According to DFT (PBEsol), Ta₃Al₂ (space group Cmmm) (compare: mixture) has a DFT energy gap at the PBEsol level of 0.00 eV.

At the DFT (PBEsol) level, Pd8Ge (space group Cmmm) (compare: mixture) shows a DFT energy gap at the PBEsol level of 0.00 eV.